First-principles data

formula	system	functional	Sb–Br bond length [Å]	d(Sb–OH) [Å]	Sb–OH₂ distance [Å]
aqueous [SbBr(OH)2(H2O)]	seesaw, singlet	B3LYP-D4/C-PCM with no outer waters	2.719	2.020	2.470